Relaxed structures from a DFT study of these cases:
- Si3H8 adsorbed on Si(110), with one H on each top Si atom
- the reaction Si-H* + Si3H8 → Si-SiH3* + SiH3(SiH3) on Si(110), with one H on each top Si atom
- the reaction Si-H* + Si3H8 → Si-SiH2(SiH3)* + SiH4 on Si(110), with one H on each top Si atom
- the reaction Si3H8 → SiH(SiH3)2* + H* (opening one of the surface's Si-Si bonds) on Si(110), with one H on each top Si atom
- the reaction Si3H8 → SiH2(SiH3)* + SiH3* (opening one of the surface's Si-Si bonds) on Si(110), with one H on each top Si atom

They can include metastable forms and reference structures, such as a clean host or a free molecule. Learned potentials proposed many of the starting structures, and made any amorphous part.

A slab (H32Si63), relaxed in r2SCAN+rVV10 with the first 24 atoms held:
95
Lattice="11.531 0 0 0 10.8715 0 0 0 30" pbc="T T F"
H 0 0.874 6
H 3.844 0.874 6
H 7.687 0.874 6
H 1.922 3.203 6
H 5.766 3.203 6
H 9.609 3.203 6
H 0 6.31 6
H 3.844 6.31 6
H 7.687 6.31 6
H 1.922 8.639 6
H 5.766 8.639 6
H 9.609 8.639 6
Si 0 0 7.214
Si 3.844 0 7.214
Si 7.687 0 7.214
Si 1.922 4.077 7.214
Si 5.766 4.077 7.214
Si 9.609 4.077 7.214
Si 0 5.436 7.214
Si 3.844 5.436 7.214
Si 7.687 5.436 7.214
Si 1.922 9.513 7.214
Si 5.766 9.513 7.214
Si 9.609 9.513 7.214
Si 3.84 1.371 9.12
Si 7.685 1.363 9.125
Si 11.526 1.361 9.12
Si 1.915 2.721 9.118
Si 5.768 2.726 9.135
Si 9.604 2.727 9.144
Si 3.855 6.79 9.124
Si 11.527 6.801 9.125
Si 1.935 8.138 9.116
Si 9.601 8.149 9.127
Si 5.772 8.151 9.131
Si 7.692 6.779 9.156
Si 3.838 0.022 11.038
Si 7.676 0.002 11.038
Si 1.913 4.099 11.018
Si 3.846 5.442 11.049
Si 11.52 5.449 11.046
Si 1.942 9.488 11.03
Si 5.745 9.53 11.035
Si 9.593 9.505 11.045
Si 0.016 10.812 10.988
Si 5.77 4.09 11.055
Si 9.618 4.069 11.09
Si 7.692 5.441 11.115
Si 0.074 1.262 12.891
Si 3.862 1.416 12.939
Si 9.708 2.592 12.937
Si 1.915 2.719 12.903
Si 7.707 1.362 12.952
Si 5.808 2.761 12.987
Si 3.832 6.79 12.976
Si 7.646 6.844 13.026
Si 11.493 6.808 12.967
Si 1.911 8.141 12.962
Si 5.724 8.203 12.968
Si 9.581 8.182 12.993
Si 3.801 0.071 14.844
Si 1.849 4.068 14.809
H 8.418 4.291 14.848
Si 0.027 10.842 14.848
Si 7.659 0.023 14.867
Si 9.81 3.773 14.945
Si 5.709 4.109 14.924
Si 3.755 5.396 14.872
Si 11.465 5.414 14.856
Si 1.943 9.513 14.862
Si 5.71 9.611 14.862
Si 9.593 9.561 14.902
Si 7.141 5.958 15.157
H 6.167 6.961 15.672
H 0.097 0.903 16.011
H 1.869 3.152 15.988
H 3.77 0.933 16.066
H 7.605 0.923 16.056
H 5.723 3.215 16.119
H 11.462 6.237 16.105
H 3.7 6.254 16.094
H 1.988 8.653 16.085
H 9.595 8.682 16.111
H 5.649 8.852 16.141
H 8.233 6.002 16.167
Si 9.903 2.909 17.146
H 9.476 1.488 17.249
H 1.37 2.041 18.036
H 7.065 4.244 18.002
H 1.002 4.437 18.152
Si 0.381 3.102 18.345
Si 8.456 4.158 18.513
H 8.987 5.532 18.696
H 11.528 2.976 19.778
H 8.428 3.487 19.84
